DFT results

When a Nb atom (in F3Nb; bonded to 3 F, and to 3 O of the surface) of the adsorbed product of the step O-H* + O-NbF4* → (O)2NbF3* + HF (earlier: NbF5 monomer binds at O-H and loses F as HF) on a-SiO2 with OH coverage of 4.1 nm⁻² (adsorbed at a surface density of 0.69 × 10¹⁴ per cm²) is calculated with PBEsol ΔSCF on r2SCAN+rVV10 geometries (remark: its lab check passed, but had no case like this; one small patch, and a learned potential made the glass; the surface is metastable, as it has a lower form; its calibration, in a metal, may not carry over; the product may have lower forms; less sure, as electrons probably drifted into a level that the hole pulls down; less sure for a transition metal in a compound), the core-level Nb 3d5/2 binding energy (from the vacuum level of the adsorbate-free surface, calibrated to one measured line) is 214.15 eV.